- monoclinic RbCoIrCl₆ (#5): r2SCAN+U+rVV10 shifted to the HSE06 gap refractive index at long wavelengths 1.82, electronic permittivity 3.30, refractive index at 589 nm 1.86, birefringence at long wavelengths 0.046, birefringence at 589 nm 0.058, Abbe number 27